First-principles data

crystal & space group & case & method & remark & result \\
\hline
GaAs$_3$Sb$_4$Se$_4$Te$_8$ & Pm, no. 6 & - & vdW-DF2 & doubtful: the gap is so narrow that the bands may be crossed or inverted & theoretical E$_g$ (direct) 0.173 eV \\
ZnSe & P63/mmc & - & LDA+SOC & - & mean density of states in a window of roughly ±0.2 eV centred on E$_F$ 0.170 states/eV per atom; ⟨v$_F$⟩ 3.449 10⁵ m/s \\
Y2CoIn8 & P4/mmm & - & DFT-r2SCAN & - & elastic tensor component C$_{33}$ 116.8 GPa; elastic tensor component C$_{44}$ 29.85 GPa; Poisson's ratio ν$_H$ in the Hill approximation 0.286; longitudinal wave speed c$_L$ in a polycrystal 3.875 km s⁻¹; S-wave velocity of the polycrystalline material 2.123 km s⁻¹; elastic Debye temperature θ$_D$ 248.0 K \\
NpCl$_3$ & P6$_3$/m, no. 176 & ε_[0001] = +0.5%, uniaxial & AM05+U & - & maximum local spin moment 4.042 μ_B; strain energy per atom 0.090 meV/atom; applied uniaxial stress (σ > 0 for tension) 0.228 GPa \\
YLuCl2Br4 & C2 & -0.75% biaxial strain in the (001) plane & HSE06+D3 & - & theoretical electronic band gap 5.3 eV \\
Zr$_4$RuN$_4$ & I4/m, no. 87 & - & DFT-PBEsol & - & atomic volume 12 Å3/atom \\
Na$_2$H$_4$ScO$_4$Cl & P4/nmm, no. 129 & - & WC & - & theoretical electronic band gap 4.5 eV \\
Mn4GeTe5 & R-3m & - & DFT-r2SCAN & not the ground state & atomic volume 26 Å3/atom \\
Cs$_4$NiO$_4$ & C2/m, no. 12 & - & DFT-HSE06 & - & maximum local spin moment 1.023 μ_B \\
SnC$_2$N$_4$ & Pn-3m, no. 224 & - & MACE-MPA-0 (machine-learned potential) & without LO-TO splitting & highest optical phonon frequency at Γ 2321 cm^-1 \\
UCu$_2$P$_2$ & P-3m1, no. 164 & ε$_{biax}$ = +2.25% in the (10-10) plane & AM05 & - & magnetic moment 0.4 μB/atom \\
PdAuSn$_6$ & R-3, no. 148 & - & optPBE-vdW & doubtful: it includes the strain energy of another functional's geometry & formation energy per atom -0.1 eV atom⁻¹ \\
InGa$_3$N$_3$Sb & P3m1, no. 156 & - & DFT-PBEsol & doubtful: the cell is unstable against strain in DFT & elastic tensor component C$_{11}$ 176.0 GPa; elastic tensor component C$_{12}$ 68.75 GPa; elastic tensor component C$_{13}$ 24.42 GPa; elastic tensor component C$_{33}$ 72.23 GPa; elastic tensor component C$_{44}$ -24.39 GPa \\
Ag$_3$AsO$_3$ & R3c, no. 161 & - & DFT-PBEsol & - & average electron effective mass 1.15 m_e \\
Cs$_2$SnCl$_4$I$_2$ & I4/mmm, no. 139 & - & DFT-HSE06 & - & formation energy per atom -1.4 eV atom⁻¹ \\
L12 CrPd$_3$ & - & - & r2SCAN+rVV10 & - & atomic volume 15 Å3/atom \\
Nb$_3$Cu & Pm-3n, no. 223 & using the Nb$_3$Au cell parameters & DFT (LDA) & - & mean density of states in a window of roughly ±0.2 eV centred on E$_F$ 1.433 states/eV per atom \\
Ir$_2$PtCu & P4/mmm, no. 123 & - & RPA@r2SCAN & - & formation energy per atom 0.2 eV atom⁻¹ \\
ordered Mg$_{0.5}$Cd$_{0.25}$Hg$_{0.25}$Se$_{0.25}$Te$_{0.75}$ & Pm, no. 6 & - & DFT-r2SCAN & - & average electron effective mass 0.14 m_e \\
Cu$_3$Li & Pm-3m, no. 221 & - & DFT-PBEsol & - & formation energy per atom 0.0 eV atom⁻¹ \\
Na5AgAs2 & R-3m & - & DFT-HSE06 & - & theoretical E$_g$ (direct) 1.145 eV; hole effective mass (harmonic mean over directions) 0.500 m_e \\
MnCu$_2$SO$_6$ & R3, no. 146 & - & CHGNet 0.3.0 (machine-learned potential) & - & atomic volume 10 Å3/atom \\
LaLu$_5$Ru$_4$Ni$_2$ & I4/mmm, no. 139 & - & BEEF-vdW & - & mean density of states in a window of roughly ±0.4 eV centred on E$_F$ 0.533 states/eV per atom \\
Mn$_3$Fe$_3$PtNi & P4mm, no. 99 & - & DFT-r2SCAN & - & mean density of states in a window of roughly ±0.2 eV centred on E$_F$ 0.586 states/eV per atom; spin polarization near the Fermi level -47.82 %; maximum local spin moment 3.769 μ_B \\
Nb$_2$CoZn & P4/mmm, no. 123 & - & DFT-HSE06 & - & mean density of states in a window of roughly ±0.2 eV centred on E$_F$ 0.679 states/eV per atom; ⟨v$_F$⟩ 4.622 10⁵ m/s; G$_{Hill}$ 56.22 GPa; Hill-averaged Young's modulus 151.9 GPa; elastic tensor component C$_{11}$ 296.7 GPa; elastic tensor component C$_{12}$ 128.4 GPa \\
Hf2HgC & Cmcm & - & DFT-r2SCAN & - & mass density 14.03 g/cm3; nearest-neighbor distance averaged over all atoms 2.393 angstrom; length of lattice vector a 3.267 angstrom; cell parameter along the b axis 17.96 angstrom; c lattice constant 4.595 angstrom; mean Hg-site bond distance (CN = 2) 2.856 angstrom \\
Al4SnSiS2 & I-4 & - & PET-OMat-S (machine-learned potential) & - & lowest Γ-point phonon frequency excluding acoustic modes (imaginary reported as negative) 86.51 cm^-1 \\
murdochite-type Mg$_6$MnO$_8$ & - & ε_[001] = +1%, uniaxial & PBEsol+DMFT & - & largest long-lived d-shell local moment in the paramagnetic state 2.992 μ_B; largest unscreened (instantaneous) d-shell local moment 3.195 μ_B \\
Cr$_7$Pb & I4/mmm, no. 139 & using the Cr$_7$Ga cell parameters & DFT-r2SCAN & doubtful & magnetic moment 0.3 μB/atom \\
ordered Mg$_{0.5}$Zn$_{0.5}$Te & Pmn2$_1$, no. 31 & ε_[100] = +3%, uniaxial & DFT-r2SCAN & - & atomic volume 31 Å3/atom \\
MoZrTiSe6 & Cm & - & r2SCAN+rVV10 & - & mass density 5.856 g/cm3; nearest-neighbor distance averaged over all atoms 2.569 angstrom; length of lattice vector a 18.45 angstrom; cell parameter along the b axis 3.537 angstrom; c lattice constant 6.161 angstrom; β (conventional cell) 90.07 ° \\
AuTlI4 & C2/m & - & SCAN & doubtful: it includes the strain energy of another functional's geometry & formation energy per atom -0.5 eV atom⁻¹ \\